Task: estimate the rev-vdW-DF2//r²SCAN+rVV10 result for the reaction O-Ni(iPr-amd)* + H2 → O-NiH* + HiPr-amd (co-reactant's ligand exchange; following O-H* + Ni(iPr-amd)2 → O-Ni(iPr-amd)* + HiPr-amd; the grafted Ni is bonded to one O and one OH of the surface; iPr-amd = N,N'-diisopropylacetamidinato) on α-cristobalite SiO₂(101) terminated by 4.9 non-geminal single silanol groups per nm² (surface cell area 1.63 nm²) (remark: r2SCAN+rVV10 missed its lab check on barriers; a spin crossing wasn't calculated; the reference surface isn't in its lowest form; the reference surface relaxed to a lower form; the saddle may be that of another motion).
Answer: relative energy of the transition state (zero = separated reactants) 0.71 eV, reverse barrier height with respect to the products in their adsorbed state 1.34 eV and maximum uphill energy along the full pathway through desorption, from any state to any later one 2.35 eV